Simulation summary

## Sc5SbSe4 in Immm, #71, (105) face
r2SCAN results
vacuum work function: 3.32 eV

## Y3GeN2 in C2/m, (51-1) surface
r2SCAN results
vacuum work function: 2.80 eV

## Sr2Au3Zn5 in Ibam, #72, (101) face
r2SCAN results
vacuum work function: 3.54 eV

## MnSi2Te4 in R-3m, #166, (0001) face
r2SCAN+rVV10 results
vacuum work function: 4.64 eV

## FeGe2 in I4/mcm, #140, (312) face
r2SCAN results
vacuum work function: 4.41 eV

## PrCuGe2 in Cmcm, #63, (110) face
r2SCAN+rVV10 results
vacuum work function: 3.11 eV

## Pd3Pt2 in I4/mmm, (105) surface
r2SCAN results
vacuum work function: 5.38 eV

## L12 ScAl3 in Pm-3m, (111) surface
r2SCAN+rVV10 results
vacuum work function: 4.42 eV

## Nb4B3C2 in Cmcm, #63, (010) face
r2SCAN results
vacuum work function: 3.15 eV

## Fe3Ir in Fm-3m, (211) surface
r2SCAN results
vacuum work function: 4.29 eV

## Sc3As2Se in Immm, #71, (010) face
PBEsol results
vacuum work function: 3.55 eV

## VFe in Fd-3m, #227, (110) face, spin-unpolarized
r2SCAN results
vacuum work function: 4.85 eV